crystal & space group & theory & result \\
\hline
Au$_2$MgSrSi$_2$ & P$\bar{3}$m1, no. 164 & HSE06 & bulk modulus B 78 GPa \\
In3Al2P2As3 & R3m & LDA & V/N 24.4 Å³ per atom \\